DFT results

formula & case & theory & remark & ¹¹⁵In quadrupolar coupling constant C_Q [MHz] & EFG asymmetry parameter η \\
\hline
amorphous phase of InGaZnO$_{4}$ (270 K/ps quench) & In atom (bonded to 6 O; 3.53 Å from the defect) at an O vacancy (charge 0; the missing O was bonded to 1 In, 1 Ga and 2 Zn; nearest metals Zn at 1.7 Å, Zn at 1.7 Å, Ga at 1.7 Å, In at 2.4 Å and In at 3.4 Å) & DFT-r2SCAN & such values missed their lab check, which had only other elements; a learned potential made the glass; includes a lasting rearrangement of the glass; the sign means little, as η is near 1 & -174 & 0.94 \\